Calculated properties

With r2SCAN+rVV10, we obtain for ordered La4Sb1.5As1.5 in C2 a ρλ along the worst axis of 41.6 ×10⁻¹⁶ Ω m² and a charge-current spin polarization P_j of -18 %.